{"formula": "Ti3Ru4Sb", "sg": "R-3m", "xc": "SevenNet-0 (machine-learned potential)", "average volume per atom [Å³/atom]": 15.1}
{"formula": "monoclinic CdSnAsSb", "sg": "Cc, #9", "case": "+1% strain applied along the [001] axis", "xc": "r²SCAN", "a-axis length [angstrom]": 8.995, "lattice constant b [angstrom]": 8.967, "lattice parameter c [angstrom]": 7.717, "mass density [g/cm^3]": 5.604, "average nearest-neighbor distance ⟨d_NN⟩ [angstrom]": 2.697, "minimum first-shell coordination distance d_min of As [angstrom]": 2.651}
{"formula": "tetragonal ordered Hg₀.₂Zn₀.₈S", "sg": "I4̄, #82", "xc": "HSE", "a-axis length [angstrom]": 8.718, "lattice parameter c [angstrom]": 5.527, "mass density [g/cm^3]": 4.921, "average nearest-neighbor distance ⟨d_NN⟩ [angstrom]": 2.370}
{"formula": "rhombohedral SrNiCl₆", "sg": "R3̄, #148", "xc": "r²SCAN", "ΔE_f [eV/atom]": -1.32}
{"formula": "TaNbPd4", "sg": "Cmmm", "xc": "GGA-PBEsol", "ΔE_f [eV/atom]": -0.43}
{"formula": "Ti3Sn", "sg": "Pm-3m", "xc": "MS-B86bl", "average volume per atom [Å³/atom]": 18.0}
{"formula": "tetragonal V₂MnPd₉", "sg": "P4/mmm, #123", "case": "cell parameters taken from Nb₂MnPd₉", "xc": "GGA-PBEsol", "electronic DOS in a window of about ±0.4 eV centered on the Fermi energy [states/eV per atom]": 0.900, "spin polarization near E_F [%]": 46.49, "isotropic shear modulus μ (Hill approximation) [GPa]": 77.21, "Young's modulus (Voigt–Reuss–Hill average) [GPa]": 199.3, "C11 [GPa]": 229.6, "C12 [GPa]": 124.5}
{"formula": "monoclinic Sc₄TiAsTe₂", "sg": "P2/m, #10", "xc": "r²SCAN", "remark": "not the ground state", "net magnetization [μ_B/atom]": 0.40}
{"formula": "rhombohedral CsSbTe₂", "sg": "R3m, #160", "xc": "r²SCAN+D3(BJ)", "calculated direct band gap [eV]": 1.388}
{"formula": "rhombohedral Fe₃CuSi₄", "sg": "R3, #146", "xc": "PET-OMat-S (machine-learned potential)", "ΔE_f [eV/atom]": -0.38}
{"formula": "rhombohedral CaZnCdSeO₆", "sg": "R3, #146", "xc": "r²SCAN", "remark": "doubtful: the cells may differ in a second way, such as a distortion that only some of them made, so their differences needn't come from the stated change", "strong-absorption edge at α = 10 × 10⁴ cm⁻¹ [eV]": 3.695}
{"formula": "LaAu2InO4", "sg": "C2/m", "xc": "optPBE-vdW", "calculated bandgap [eV]": 1.27}
{"formula": "M-type LuTaO₄", "case": "(001) biaxial strain, ε = +1%", "xc": "r²SCAN", "calculated bandgap [eV]": 4.59}
{"formula": "orthorhombic Mn₃Fe₃PdNi", "sg": "Cmme, #67", "xc": "GGA-PBEsol", "electronic DOS in a window of about ±0.4 eV centered on the Fermi energy [states/eV per atom]": 1.152, "spin polarization near E_F [%]": 15.92, "largest single-site spin moment (m_max) [Bohr magnetons]": 2.830, "energy relative to the C2/m ordering [meV per atom]": -12.46}
{"formula": "trigonal SrPb₂N₂", "sg": "P3̄m1, #164", "xc": "r²SCAN", "mass density [g/cm^3]": 8.342, "average nearest-neighbor distance ⟨d_NN⟩ [angstrom]": 2.467, "a-axis length [angstrom]": 3.579, "lattice parameter c [angstrom]": 9.510, "⟨d⟩ from the Pb site to its 4 NNs [angstrom]": 2.710}
{"formula": "orthorhombic PbCuPt₂O₆", "sg": "Cmmm, #65", "xc": "LAK", "net magnetization [μ_B/atom]": 0.00}
{"formula": "IrAuF6", "sg": "R-3", "xc": "BLYP", "net magnetization [μ_B/atom]": 0.25}
{"formula": "tetragonal RuIn₃", "sg": "P4₂/mnm, #136", "case": "+0.5% strain applied along the [100] axis", "xc": "HSE", "average volume per atom [Å³/atom]": 22.3}
{"formula": "tetragonal VIr₂Zn", "sg": "P4/mmm, #123", "xc": "r²SCAN", "Debye temperature (elastic) [K]": 350.0}
{"formula": "NbSe2Cl2", "case": "sheet, -2% uniaxial strain in its plane, at right angles to a shortest lattice vector", "xc": "HLE17", "EA [eV]": 5.41}
{"formula": "rhombohedral CdCr₂VO₆", "sg": "R3, #146", "case": "R3-ordered, unlike-pair fraction 75%", "xc": "r²SCAN", "a-axis length [angstrom]": 5.118, "lattice parameter c [angstrom]": 13.75, "mass density [g/cm^3]": 5.804, "average nearest-neighbor distance ⟨d_NN⟩ [angstrom]": 1.974}
{"formula": "CuSnSb2", "sg": "I-42d", "xc": "WC", "electronic DOS in a window of about ±0.2 eV centered on the Fermi energy [states/eV per atom]": 0.524}
{"formula": "cubic ordered Al₀.₇₅Ga₀.₂₅", "sg": "Pm3̄m, #221", "xc": "HISS", "calculated bandgap [eV]": 0.00}
{"formula": "Sc2SbSe", "sg": "R-3m", "case": "-2.4% biaxial strain in the (11-20) plane", "xc": "r²SCAN", "a-axis length [angstrom]": 3.948, "lattice parameter c [angstrom]": 19.29, "mass density [g/cm^3]": 5.447, "average nearest-neighbor distance ⟨d_NN⟩ [angstrom]": 2.740, "minimum first-shell coordination distance d_min of Se [angstrom]": 2.710, "longest Se–neighbour distance in the first coordination sphere [angstrom]": 2.782}